formula; case; functional; remark; result
C_2O≡Si• near the interface of SiO2 on 3C-SiC(001); 0.7 Å into the 3C-SiC from interface 1, Fermi level at the VBM of 3C-SiC, against H2 molecules; HISS; "one site in one model; not checked against measurements"; "formation energy from the H-passivated site (charge +1) -0.09 eV; formation energy from the H-passivated site (charge 0) 1.61 eV; formation energy from the H-passivated site (charge -1) 4.98 eV"
two-Al-backed O dangling-bond trap near the amorphous Al2O3/single-layer MoS2 interface; 1.2 Å into the amorphous Al2O3 from interface 1, Fermi level at the VBM of monolayer MoS2, against H2 molecules; HISS; "one site in one model; includes a wider rearrangement of the stack; not checked against measurements"; formation energy from the H-passivated site (charge 0) 3.37 eV